Relaxed structures from a DFT study of SiMe3(NMe2) adsorbed on bare ZrN(100)

They can include metastable forms and reference structures, such as a clean host or a free molecule. Learned potentials proposed many of the starting structures, and made any amorphous part.

A slab (C5H15N53SiZr52), relaxed in r2SCAN+rVV10 with the first 52 atoms held:
126
Lattice="11.6696 0 0 0 11.6696 0 0 0 28" pbc="T T F"
N 0 0 5
Zr 2.244 0.449 5
N 4.488 0.898 5
Zr 6.732 1.347 5
N 8.977 1.795 5
Zr 11.221 2.244 5
N 1.795 2.693 5
Zr 4.04 3.142 5
N 6.284 3.591 5
Zr 8.528 4.04 5
N 10.772 4.488 5
Zr 1.347 4.937 5
N 3.591 5.386 5
Zr 5.835 5.835 5
N 8.079 6.284 5
Zr 10.323 6.732 5
N 0.898 7.181 5
Zr 3.142 7.63 5
N 5.386 8.079 5
Zr 7.63 8.528 5
N 9.874 8.977 5
Zr 0.449 9.425 5
N 2.693 9.874 5
Zr 4.937 10.323 5
N 7.181 10.772 5
Zr 9.425 11.221 5
Zr 0 0 7.289
N 2.244 0.449 7.289
Zr 4.488 0.898 7.289
N 6.732 1.347 7.289
Zr 8.977 1.795 7.289
N 11.221 2.244 7.289
Zr 1.795 2.693 7.289
N 4.04 3.142 7.289
Zr 6.284 3.591 7.289
N 8.528 4.04 7.289
Zr 10.772 4.488 7.289
N 1.347 4.937 7.289
Zr 3.591 5.386 7.289
N 5.835 5.835 7.289
Zr 8.079 6.284 7.289
N 10.323 6.732 7.289
Zr 0.898 7.181 7.289
N 3.142 7.63 7.289
Zr 5.386 8.079 7.289
N 7.63 8.528 7.289
Zr 9.874 8.977 7.289
N 0.449 9.425 7.289
Zr 2.693 9.874 7.289
N 4.937 10.323 7.289
Zr 7.181 10.772 7.289
N 9.425 11.221 7.289
Zr 2.24 0.447 9.582
N 4.487 0.898 9.61
Zr 6.735 1.347 9.58
N 8.979 1.791 9.613
Zr 11.223 2.239 9.583
N 1.796 2.694 9.611
Zr 4.04 3.142 9.58
N 6.284 3.591 9.609
Zr 8.529 4.041 9.58
N 10.772 4.492 9.613
Zr 1.345 4.941 9.584
N 3.591 5.385 9.61
Zr 5.835 5.836 9.581
N 8.081 6.285 9.606
Zr 10.325 6.745 9.592
N 0.895 7.182 9.604
Zr 3.136 7.628 9.582
N 5.39 8.08 9.612
Zr 7.642 8.53 9.584
N 9.873 8.977 9.612
Zr 0.435 9.422 9.592
N 2.689 9.873 9.602
Zr 4.94 10.324 9.579
N 7.184 10.772 9.606
Zr 9.432 11.211 9.592
N -0.001 11.667 9.604
Zr 4.49 0.897 11.777
Zr 8.977 1.803 11.777
Zr 1.795 2.693 11.778
Zr 6.286 3.59 11.777
Zr 10.774 4.481 11.776
Zr 3.591 5.386 11.777
Zr 8.078 6.278 11.77
Zr 0.903 7.185 11.785
Zr 5.38 8.078 11.774
Zr 2.706 9.877 11.761
Zr 7.177 10.776 11.771
Zr 0.007 11.668 11.785
N 2.25 0.449 11.917
N 6.733 1.35 11.917
N 11.223 2.246 11.921
N 4.041 3.143 11.912
N 8.529 4.038 11.919
N 1.351 4.933 11.918
N 5.832 5.833 11.916
N 10.322 6.728 11.909
N 3.144 7.632 11.919
N 7.622 8.525 11.893
Zr 9.866 8.975 11.856
N 0.451 9.426 11.901
N 4.939 10.324 11.918
N 9.422 11.223 11.908
H 0.148 7.062 14.247
H 1.523 8.21 14.231
H 0.973 10.947 14.227
H 8.077 7.462 14.308
H 7.636 9.684 14.313
H 10.935 11.485 14.256
H 9.714 6.797 14.516
N 9.586 8.916 14.457
H 8.893 10.923 14.521
C 9.038 7.595 14.823
C 0.672 7.845 14.816
C 8.575 9.927 14.827
C 0.051 10.959 14.819
Si 11.155 9.227 15.268
H 1.077 7.355 15.705
H 0.245 11.565 15.708
H 8.842 7.516 15.901
H 8.365 9.923 15.905
C 10.912 9.175 17.126
H 10.564 8.202 17.478
H 10.215 9.937 17.482
H 0.204 9.368 17.611

A slab (C5H15N53SiZr52), relaxed in r2SCAN+rVV10 with the first 52 atoms held:
126
Lattice="11.6696 0 0 0 11.6696 0 0 0 28" pbc="T T F"
N 0 0 5
Zr 2.244 0.449 5
N 4.488 0.898 5
Zr 6.732 1.347 5
N 8.977 1.795 5
Zr 11.221 2.244 5
N 1.795 2.693 5
Zr 4.04 3.142 5
N 6.284 3.591 5
Zr 8.528 4.04 5
N 10.772 4.488 5
Zr 1.347 4.937 5
N 3.591 5.386 5
Zr 5.835 5.835 5
N 8.079 6.284 5
Zr 10.323 6.732 5
N 0.898 7.181 5
Zr 3.142 7.63 5
N 5.386 8.079 5
Zr 7.63 8.528 5
N 9.874 8.977 5
Zr 0.449 9.425 5
N 2.693 9.874 5
Zr 4.937 10.323 5
N 7.181 10.772 5
Zr 9.425 11.221 5
Zr 0 0 7.289
N 2.244 0.449 7.289
Zr 4.488 0.898 7.289
N 6.732 1.347 7.289
Zr 8.977 1.795 7.289
N 11.221 2.244 7.289
Zr 1.795 2.693 7.289
N 4.04 3.142 7.289
Zr 6.284 3.591 7.289
N 8.528 4.04 7.289
Zr 10.772 4.488 7.289
N 1.347 4.937 7.289
Zr 3.591 5.386 7.289
N 5.835 5.835 7.289
Zr 8.079 6.284 7.289
N 10.323 6.732 7.289
Zr 0.898 7.181 7.289
N 3.142 7.63 7.289
Zr 5.386 8.079 7.289
N 7.63 8.528 7.289
Zr 9.874 8.977 7.289
N 0.449 9.425 7.289
Zr 2.693 9.874 7.289
N 4.937 10.323 7.289
Zr 7.181 10.772 7.289
N 9.425 11.221 7.289
Zr 2.244 0.448 9.581
N 4.489 0.898 9.61
Zr 6.734 1.343 9.584
N 8.977 1.792 9.614
Zr 11.22 2.243 9.58
N 1.795 2.693 9.609
Zr 4.039 3.142 9.58
N 6.284 3.589 9.611
Zr 8.526 4.045 9.583
N 10.769 4.492 9.613
Zr 1.344 4.937 9.58
N 3.592 5.386 9.61
Zr 5.839 5.836 9.583
N 8.08 6.286 9.604
Zr 10.316 6.742 9.591
N 0.895 7.181 9.605
Zr 3.139 7.629 9.579
N 5.39 8.08 9.602
Zr 7.644 8.53 9.592
N 9.875 8.976 9.612
Zr 0.437 9.423 9.583
N 2.689 9.873 9.612
Zr 4.943 10.325 9.582
N 7.184 10.771 9.605
Zr 9.424 11.208 9.592
N 11.668 11.668 9.606
Zr 0.001 0.006 11.77
Zr 4.488 0.897 11.778
Zr 8.975 1.802 11.777
Zr 1.794 2.693 11.777
Zr 6.285 3.59 11.778
Zr 10.772 4.48 11.776
Zr 3.589 5.387 11.777
Zr 8.072 6.285 11.786
Zr 0.902 7.177 11.77
Zr 5.373 8.076 11.761
Zr 2.699 9.875 11.774
Zr 7.176 10.767 11.786
N 2.247 0.45 11.916
N 6.729 1.35 11.918
N 11.22 2.245 11.92
N 4.038 3.141 11.912
N 8.526 4.037 11.921
N 1.347 4.934 11.917
N 5.83 5.834 11.917
N 10.327 6.729 11.908
N 3.14 7.629 11.919
N 7.629 8.527 11.902
Zr 9.883 8.978 11.856
N 0.458 9.428 11.893
N 4.935 10.321 11.919
N 9.427 11.225 11.91
H 8.837 6.452 14.244
H 7.126 6.98 14.224
H 6.561 9.708 14.246
H 0.456 8.278 14.302
H 11.667 10.497 14.31
H 7.922 10.87 14.269
H 10.878 7.028 14.516
N 10.17 9.03 14.456
H 10.027 11.148 14.521
C 8.05 6.969 14.812
C 11.191 8.027 14.821
C 7.408 10.078 14.834
C 10.709 10.355 14.825
Si 8.607 8.702 15.272
H 7.862 6.358 15.698
H 7 10.556 15.728
H 11.406 8.031 15.898
H 10.906 10.432 15.903
C 8.86 8.737 17.129
H 9.559 7.971 17.471
H 9.211 9.706 17.49
H 7.902 8.539 17.618

A slab (C5H15N53SiZr52), relaxed in r2SCAN+rVV10 with the first 52 atoms held:
126
Lattice="11.6696 0 0 0 11.6696 0 0 0 28" pbc="T T F"
N 0 0 5
Zr 2.244 0.449 5
N 4.488 0.898 5
Zr 6.732 1.347 5
N 8.977 1.795 5
Zr 11.221 2.244 5
N 1.795 2.693 5
Zr 4.04 3.142 5
N 6.284 3.591 5
Zr 8.528 4.04 5
N 10.772 4.488 5
Zr 1.347 4.937 5
N 3.591 5.386 5
Zr 5.835 5.835 5
N 8.079 6.284 5
Zr 10.323 6.732 5
N 0.898 7.181 5
Zr 3.142 7.63 5
N 5.386 8.079 5
Zr 7.63 8.528 5
N 9.874 8.977 5
Zr 0.449 9.425 5
N 2.693 9.874 5
Zr 4.937 10.323 5
N 7.181 10.772 5
Zr 9.425 11.221 5
Zr 0 0 7.289
N 2.244 0.449 7.289
Zr 4.488 0.898 7.289
N 6.732 1.347 7.289
Zr 8.977 1.795 7.289
N 11.221 2.244 7.289
Zr 1.795 2.693 7.289
N 4.04 3.142 7.289
Zr 6.284 3.591 7.289
N 8.528 4.04 7.289
Zr 10.772 4.488 7.289
N 1.347 4.937 7.289
Zr 3.591 5.386 7.289
N 5.835 5.835 7.289
Zr 8.079 6.284 7.289
N 10.323 6.732 7.289
Zr 0.898 7.181 7.289
N 3.142 7.63 7.289
Zr 5.386 8.079 7.289
N 7.63 8.528 7.289
Zr 9.874 8.977 7.289
N 0.449 9.425 7.289
Zr 2.693 9.874 7.289
N 4.937 10.323 7.289
Zr 7.181 10.772 7.289
N 9.425 11.221 7.289
N 0.002 -0.001 9.599
Zr 2.241 0.443 9.593
N 4.487 0.896 9.613
Zr 6.734 1.345 9.579
N 8.977 1.794 9.611
Zr 11.223 2.24 9.583
N 1.796 2.692 9.614
Zr 4.038 3.141 9.579
N 6.283 3.59 9.61
Zr 8.528 4.039 9.58
N 10.772 4.487 9.611
Zr 1.345 4.938 9.582
N 3.588 5.388 9.614
Zr 5.833 5.835 9.58
N 8.079 6.283 9.609
Zr 10.324 6.735 9.583
N 0.898 7.185 9.611
Zr 3.138 7.635 9.589
N 5.386 8.079 9.612
Zr 7.63 8.528 9.582
N 9.877 8.978 9.609
Zr 0.453 9.432 9.578
N 2.692 9.875 9.598
Zr 4.934 10.321 9.582
N 7.183 10.772 9.616
Zr 9.432 11.22 9.588
Zr 11.668 0.001 11.788
Zr 4.491 0.899 11.778
Zr 8.976 1.797 11.777
Zr 1.795 2.695 11.779
Zr 6.283 3.59 11.777
Zr 10.771 4.485 11.775
Zr 3.589 5.384 11.78
Zr 8.076 6.281 11.775
Zr 0.888 7.185 11.782
Zr 5.389 8.079 11.777
Zr 9.878 8.968 11.779
Zr 2.697 9.873 11.787
Zr 7.181 10.77 11.78
N 2.247 0.454 11.922
N 6.732 1.346 11.914
N 11.218 2.248 11.916
N 4.04 3.143 11.915
N 8.526 4.037 11.914
N 1.344 4.937 11.92
N 5.834 5.833 11.914
N 10.321 6.73 11.913
N 3.141 7.625 11.916
N 7.63 8.524 11.92
N 0.451 9.428 11.869
N 4.943 10.323 11.914
N 9.422 11.217 11.917
H 2.619 8.817 14.068
H 10.776 11.116 14.081
H 0.668 0.319 14.295
H 2.789 10.6 14.276
H 11.607 6.355 14.504
H 9.609 7.676 14.472
C 2.507 9.657 14.769
C 11.589 11.347 14.784
H 1.487 7.077 14.987
N 11.515 8.4 14.974
H 9.652 9.385 14.957
C 0.411 7.078 15.186
C 10.075 8.396 15.161
Si 0.761 9.803 15.45
H 11.139 0.287 15.572
H 3.254 9.495 15.55
H 0.26 6.699 16.209
H 9.77 8.11 16.181
C 0.87 9.952 17.315
H 1.448 10.834 17.607
H 1.357 9.079 17.757
H 11.548 10.045 17.766

A slab (C5H15N53SiZr52), relaxed in rev-vdW-DF2 with the first 52 atoms held:
126
Lattice="11.6754 0 0 0 11.6754 0 0 0 28.014" pbc="T T F"
N 0 0 5.003
Zr 2.245 0.449 5.003
N 4.49 0.898 5.003
Zr 6.735 1.348 5.003
N 8.982 1.796 5.003
Zr 11.227 2.245 5.003
N 1.796 2.694 5.003
Zr 4.042 3.144 5.003
N 6.287 3.593 5.003
Zr 8.532 4.042 5.003
N 10.777 4.49 5.003
Zr 1.348 4.939 5.003
N 3.593 5.389 5.003
Zr 5.838 5.838 5.003
N 8.083 6.287 5.003
Zr 10.328 6.735 5.003
N 0.898 7.185 5.003
Zr 3.144 7.634 5.003
N 5.389 8.083 5.003
Zr 7.634 8.532 5.003
N 9.879 8.982 5.003
Zr 0.449 9.43 5.003
N 2.694 9.879 5.003
Zr 4.939 10.328 5.003
N 7.185 10.777 5.003
Zr 9.43 11.227 5.003
Zr 0 0 7.293
N 2.245 0.449 7.293
Zr 4.49 0.898 7.293
N 6.735 1.348 7.293
Zr 8.982 1.796 7.293
N 11.227 2.245 7.293
Zr 1.796 2.694 7.293
N 4.042 3.144 7.293
Zr 6.287 3.593 7.293
N 8.532 4.042 7.293
Zr 10.777 4.49 7.293
N 1.348 4.939 7.293
Zr 3.593 5.389 7.293
N 5.838 5.838 7.293
Zr 8.083 6.287 7.293
N 10.328 6.735 7.293
Zr 0.898 7.185 7.293
N 3.144 7.634 7.293
Zr 5.389 8.083 7.293
N 7.634 8.532 7.293
Zr 9.879 8.982 7.293
N 0.449 9.43 7.293
Zr 2.694 9.879 7.293
N 4.939 10.328 7.293
Zr 7.185 10.777 7.293
N 9.43 11.227 7.293
Zr 2.242 0.448 9.584
N 4.49 0.898 9.616
Zr 6.739 1.347 9.582
N 8.984 1.792 9.618
Zr 11.228 2.241 9.585
N 1.796 2.696 9.616
Zr 4.042 3.143 9.582
N 6.288 3.593 9.615
Zr 8.534 4.043 9.582
N 10.777 4.494 9.619
Zr 1.346 4.943 9.585
N 3.592 5.388 9.615
Zr 5.838 5.839 9.583
N 8.085 6.288 9.61
Zr 10.33 6.749 9.594
N 0.896 7.185 9.608
Zr 3.138 7.633 9.583
N 5.392 8.084 9.618
Zr 7.646 8.535 9.587
N 9.878 8.981 9.617
Zr 0.435 9.427 9.594
N 2.691 9.878 9.608
Zr 4.943 10.329 9.581
N 7.188 10.777 9.61
Zr 9.437 11.216 9.594
N -0.001 11.674 9.608
Zr 0.006 -0.001 11.788
Zr 4.492 0.898 11.783
Zr 8.981 1.804 11.783
Zr 1.796 2.695 11.784
Zr 6.288 3.592 11.783
Zr 10.78 4.484 11.783
Zr 3.593 5.389 11.783
Zr 8.082 6.281 11.775
Zr 0.903 7.189 11.788
Zr 5.384 8.082 11.78
Zr 2.707 9.882 11.768
Zr 7.181 10.781 11.775
N 2.25 0.45 11.917
N 6.736 1.35 11.917
N 11.229 2.248 11.921
N 4.043 3.144 11.914
N 8.533 4.041 11.919
N 1.351 4.937 11.919
N 5.836 5.836 11.917
N 10.327 6.731 11.913
N 3.146 7.635 11.919
N 7.626 8.53 11.898
Zr 9.872 8.98 11.863
N 0.452 9.431 11.907
N 4.941 10.329 11.918
N 9.427 11.23 11.912
H 0.17 7.063 14.293
H 8.08 7.458 14.327
H 1.54 8.235 14.258
H 7.628 9.694 14.325
H 0.987 10.97 14.251
H 10.945 11.52 14.286
H 9.731 6.798 14.54
N 9.59 8.927 14.48
H 8.893 10.944 14.537
C 9.046 7.599 14.847
C 8.573 9.94 14.845
C 0.06 10.986 14.849
C 0.691 7.863 14.856
Si 11.167 9.247 15.305
H 0.261 11.593 15.746
H 1.109 7.384 15.754
H 8.845 7.517 15.933
H 8.356 9.94 15.931
C 10.912 9.2 17.171
H 10.557 8.22 17.524
H 10.207 9.968 17.521
H 0.202 9.394 17.664

A slab (C5H15N53SiZr52), relaxed in vdW-DF2 with the first 52 atoms held:
126
Lattice="11.9497 0 0 0 11.9497 0 0 0 28.672" pbc="T T F"
N 0 0 5.12
Zr 2.298 0.46 5.12
N 4.596 0.92 5.12
Zr 6.894 1.379 5.12
N 9.192 1.838 5.12
Zr 11.49 2.298 5.12
N 1.838 2.758 5.12
Zr 4.137 3.217 5.12
N 6.435 3.677 5.12
Zr 8.733 4.137 5.12
N 11.03 4.596 5.12
Zr 1.379 5.056 5.12
N 3.677 5.515 5.12
Zr 5.975 5.975 5.12
N 8.273 6.435 5.12
Zr 10.571 6.894 5.12
N 0.92 7.353 5.12
Zr 3.217 7.813 5.12
N 5.515 8.273 5.12
Zr 7.813 8.733 5.12
N 10.111 9.192 5.12
Zr 0.46 9.651 5.12
N 2.758 10.111 5.12
Zr 5.056 10.571 5.12
N 7.353 11.03 5.12
Zr 9.651 11.49 5.12
Zr 0 0 7.464
N 2.298 0.46 7.464
Zr 4.596 0.92 7.464
N 6.894 1.379 7.464
Zr 9.192 1.838 7.464
N 11.49 2.298 7.464
Zr 1.838 2.758 7.464
N 4.137 3.217 7.464
Zr 6.435 3.677 7.464
N 8.733 4.137 7.464
Zr 11.03 4.596 7.464
N 1.379 5.056 7.464
Zr 3.677 5.515 7.464
N 5.975 5.975 7.464
Zr 8.273 6.435 7.464
N 10.571 6.894 7.464
Zr 0.92 7.353 7.464
N 3.217 7.813 7.464
Zr 5.515 8.273 7.464
N 7.813 8.733 7.464
Zr 10.111 9.192 7.464
N 0.46 9.651 7.464
Zr 2.758 10.111 7.464
N 5.056 10.571 7.464
Zr 7.353 11.03 7.464
N 9.651 11.49 7.464
Zr 2.297 0.46 9.812
Zr 6.896 1.38 9.812
Zr 11.49 2.297 9.811
Zr 4.137 3.217 9.811
Zr 8.733 4.138 9.811
Zr 1.377 5.058 9.815
Zr 5.975 5.976 9.812
Zr 10.572 6.909 9.826
N 0.918 7.353 9.845
Zr 3.212 7.812 9.814
Zr 7.828 8.735 9.822
Zr 0.444 9.646 9.828
Zr 5.059 10.571 9.81
Zr 9.656 11.477 9.825
N 4.596 0.92 9.859
N 9.194 1.834 9.863
N 1.838 2.759 9.861
N 6.435 3.677 9.858
N 11.03 4.601 9.862
N 3.677 5.515 9.858
N 8.274 6.435 9.851
N 5.52 8.274 9.864
N 10.111 9.193 9.866
N 2.754 10.111 9.854
N 7.355 11.03 9.853
N -0.001 11.948 9.852
Zr 0.003 0.009 12.067
Zr 4.596 0.919 12.077
Zr 9.191 1.846 12.078
Zr 1.838 2.76 12.079
Zr 6.436 3.675 12.077
Zr 11.031 4.588 12.076
Zr 3.68 5.516 12.076
Zr 8.27 6.426 12.063
Zr 0.926 7.351 12.071
Zr 5.508 8.273 12.076
Zr 2.767 10.117 12.063
Zr 7.348 11.036 12.066
N 2.301 0.463 12.182
N 6.893 1.381 12.183
N 11.492 2.299 12.186
N 4.137 3.218 12.179
N 8.732 4.135 12.186
N 1.382 5.053 12.185
N 5.973 5.973 12.182
N 10.57 6.89 12.186
N 3.22 7.814 12.187
N 7.809 8.732 12.175
Zr 10.115 9.188 12.163
N 0.463 9.655 12.183
N 5.055 10.573 12.183
N 9.65 11.492 12.186
H 1.378 8.233 14.591
H 8.255 7.75 14.677
H 0.564 11.083 14.652
H 8.003 10.073 14.778
H 0.156 6.974 14.932
H 9.807 6.951 15.011
N 9.88 9.091 14.972
H 9.375 11.171 15.017
C 0.679 7.846 15.342
C 9.173 7.798 15.272
C 8.946 10.216 15.317
C 0.247 10.92 15.687
Si 11.438 9.206 15.912
H 11.521 11.728 15.981
H 1.288 7.487 16.177
H 8.886 7.721 16.329
H 1.146 11.003 16.306
H 8.706 10.242 16.39
C 11.084 8.951 17.759
H 10.724 7.943 17.979
H 10.349 9.662 18.147
H 0.059 9.097 18.325
